CsCu2H3 (No. 63) was studied in r2SCAN, where its atomic volume equals 17.3 Å^3/atom.